Computed values

[r²SCAN-D4//rev-vdW-DF2] solid Ru(C5Me5)(C10H11) (C10H11 has SMILES [CH2-]C(C)=Cc1ccccc1), molecular crystal, space group P21/c, 4 formula units per primitive cell (remark: the same calculation in rev-vdW-DF2 missed its lab check on differences between like compounds): magnitude of the static lattice energy (vibrations neglected) = 107.2 kJ/mol, enthalpy of sublimation at 298 K, estimated as the static sublimation energy minus 2RT = 102.2 kJ/mol, D4 vdW part of the vibrationless sublimation energy = 75.5 kJ/mol
[PBE0-D4//rev-vdW-DF2] solid Zr(C14H18Si2)(NEt2)2 (C14H18Si2 has SMILES C[Si]1(C)c2ccc[c-]2[Si](C)(C)c2ccc[c-]21), molecular solid, space group: P21/c, formula units per primitive cell: 4 (remark: the same calculation in rev-vdW-DF2 missed its lab check on differences between like compounds): magnitude of the static lattice energy (vibrations neglected) = 119.5 kJ/mol, enthalpy of sublimation at 298 K, estimated as the static sublimation energy minus 2RT = 114.5 kJ/mol, D4 vdW part of the vibrationless sublimation energy = 145.3 kJ/mol
[PBE0-D4//rev-vdW-DF2] the sublimation 2 Zn(C4H7O2)2(s) → Zn2C16H28O8(g) (C4H7O2 has SMILES CC(C)C(=O)[O-]), chain structure, space group P21, 4 formula units per primitive cell (remark: the same calculation in rev-vdW-DF2 missed its lab check on differences between like compounds; the volume may be wrong, to judge by measurements): magnitude of the static lattice energy (vibrations neglected) = 231.5 kJ/mol, enthalpy of sublimation at 298 K, estimated as the static sublimation energy minus 2RT = 226.5 kJ/mol
[PBE0-D4//rev-vdW-DF2] sublimation 1/2 Hf2(hmds)2(NMe2)4Cl2(s) → HfC10ClH30N3Si2(g), molecular solid, space group: C2/c, formula units per primitive cell: 2 (remark: the same calculation in rev-vdW-DF2 missed its lab check on differences between like compounds): magnitude of the static lattice energy (vibrations neglected) = 102.4 kJ/mol, enthalpy of sublimation at 298 K, estimated as the static sublimation energy minus 2RT = 97.5 kJ/mol
[PBE0-D4//rev-vdW-DF2] sublimation Al2(C4H10NO)2(Me)4(s) → Al2(C4H10NO)2(Me)4(g) (C4H10NO has SMILES CNCCC[O-]), molecular solid, space group: P21/c, formula units per primitive cell: 2 (remark: the same calculation in rev-vdW-DF2 missed its lab check on differences between like compounds): magnitude of the static lattice energy (vibrations neglected) = 119.3 kJ/mol, molar sublimation enthalpy Δ_subH_m(298 K) = 113.7 kJ/mol, D4 vdW part of the vibrationless sublimation energy = 110.8 kJ/mol
[PBE0-D4//rev-vdW-DF2] solid Zr(C14H20NSi2)(NMe2) (C14H20NSi2 has SMILES C[Si](C)([N-][Si](C)(C)[c-]1cccc1)[c-]1cccc1), molecular solid, space group: P21/c, formula units per primitive cell: 4 (remark: the same calculation in rev-vdW-DF2 missed its lab check on differences between like compounds): magnitude of the static lattice energy (vibrations neglected) = 103.1 kJ/mol, enthalpy of sublimation at 298 K, estimated as the static sublimation energy minus 2RT = 98.1 kJ/mol, D4 vdW part of the vibrationless sublimation energy = 114.3 kJ/mol
[r²SCAN-D4//rev-vdW-DF2] sublimation 1/2 Zn2(C6H10NS2)4(s) → ZnC12H20N2S4(g) (C6H10NS2 has SMILES S=C([S-])N1CCCCC1), crystalline molecular solid, P-1 symmetry, primitive-cell Z = 1 (remark: the same calculation in rev-vdW-DF2 missed its lab check on differences between like compounds): magnitude of the static lattice energy (vibrations neglected) = 156.0 kJ/mol, enthalpy of sublimation at 298 K, estimated as the static sublimation energy minus 2RT = 151.0 kJ/mol
[PBE0-D4//rev-vdW-DF2] solid Ga(iPr-guan)2(NMe2), molecular solid, space group: P21/c, formula units per primitive cell: 4 (remark: the same calculation in rev-vdW-DF2 missed its lab check on differences between like compounds): magnitude of the static lattice energy (vibrations neglected) = 108.5 kJ/mol, enthalpy of sublimation at 298 K, estimated as the static sublimation energy minus 2RT = 103.5 kJ/mol, D4 vdW part of the vibrationless sublimation energy = 124.8 kJ/mol
[PBE0-D4//rev-vdW-DF2] solid Si5H8Cl4 (SMILES Cl[SiH2][Si]([SiH2]Cl)([SiH2]Cl)[SiH2]Cl), crystalline molecular solid, I-4 symmetry, primitive-cell Z = 1 (remark: the same calculation in rev-vdW-DF2 missed its lab check on differences between like compounds): magnitude of the static lattice energy (vibrations neglected) = 113.3 kJ/mol, molar sublimation enthalpy Δ_subH_m(298 K) = 107.0 kJ/mol, D4 vdW part of the vibrationless sublimation energy = 124.6 kJ/mol
[r²SCAN-D4//rev-vdW-DF2] solid Er(iPr-guan)3, molecular crystal, space group P-1, 2 formula units per primitive cell (remark: the same calculation in rev-vdW-DF2 missed its lab check on differences between like compounds): magnitude of the static lattice energy (vibrations neglected) = 131.6 kJ/mol, enthalpy of sublimation at 298 K, estimated as the static sublimation energy minus 2RT = 126.7 kJ/mol, D4 vdW part of the vibrationless sublimation energy = 99.7 kJ/mol
[PBE0-D4//rev-vdW-DF2] solid C14H36GeN8 (SMILES CN(C)C(=[N][Ge]([N]=C(N(C)C)N(C)C)([N](C)C)[N](C)C)N(C)C), molecular solid, space group: P21/c, formula units per primitive cell: 4 (remark: the same calculation in rev-vdW-DF2 missed its lab check on differences between like compounds): magnitude of the static lattice energy (vibrations neglected) = 111.0 kJ/mol, enthalpy of sublimation at 298 K, estimated as the static sublimation energy minus 2RT = 106.1 kJ/mol, D4 vdW part of the vibrationless sublimation energy = 125.0 kJ/mol
[r²SCAN-D4//rev-vdW-DF2] solid Hf(C5Me5)(C7H15N2)(Me)2 (C7H15N2 has SMILES CCN=C[N-]C(C)(C)C), molecular crystal, space group P21/c, 4 formula units per primitive cell, hypothetical packing copied from the Zr analogue, an ordered model of a disordered crystal (remark: the same calculation in rev-vdW-DF2 missed its lab check on differences between like compounds): magnitude of the static lattice energy (vibrations neglected) = 114.0 kJ/mol, enthalpy of sublimation at 298 K, estimated as the static sublimation energy minus 2RT = 109.0 kJ/mol, D4 vdW part of the vibrationless sublimation energy = 77.3 kJ/mol
[PBE0-D4//rev-vdW-DF2] solid Ru(C5Me5)(C6H9O) (C6H9O has SMILES C=C(C)C=C(C)[O-]), molecular crystal, space group P212121, 4 formula units per primitive cell (remark: the same calculation in rev-vdW-DF2 missed its lab check on differences between like compounds): magnitude of the static lattice energy (vibrations neglected) = 98.2 kJ/mol, enthalpy of sublimation at 298 K, estimated as the static sublimation energy minus 2RT = 93.2 kJ/mol, D4 vdW part of the vibrationless sublimation energy = 103.4 kJ/mol
[rev-vdW-DF2] solid Ga(C8H20N3)Cl2 (C8H20N3 has SMILES CN(C)CC[N-]CCN(C)C), type: molecular crystal, space group: P21/c, Z (primitive): 4, model: ordered (actual crystal disordered) (remark: this method missed its lab check on differences between like compounds; this functional's sublimation energies depend on the pseudopotentials): magnitude of the static lattice energy (vibrations neglected) = 104.8 kJ/mol, enthalpy of sublimation at 298 K, estimated as the static sublimation energy minus 2RT = 99.9 kJ/mol, E_coh (relative to isolated molecules at the in-crystal geometry) = 108.9 kJ/mol, energy change on relaxing an isolated molecule from its crystal geometry = -4.1 kJ/mol
[r²SCAN+rVV10//rev-vdW-DF2] solid Hf(C5H5)2(OMe)Cl, molecular crystal, space group Pbca, 8 formula units per primitive cell, hypothetical packing copied from the Ti analogue (remark: the same calculation in rev-vdW-DF2 missed its lab check on differences between like compounds): magnitude of the static lattice energy (vibrations neglected) = 117.2 kJ/mol, enthalpy of sublimation at 298 K, estimated as the static sublimation energy minus 2RT = 112.2 kJ/mol
[r²SCAN+rVV10//rev-vdW-DF2] solid Hf(hmds)2Cl2, molecular crystal, space group P212121, 4 formula units per primitive cell, hypothetical packing copied from the Ti analogue (remark: the same calculation in rev-vdW-DF2 missed its lab check on differences between like compounds; the real compound may be bridged, and far less volatile): magnitude of the static lattice energy (vibrations neglected) = 116.1 kJ/mol, enthalpy of sublimation at 298 K, estimated as the static sublimation energy minus 2RT = 111.2 kJ/mol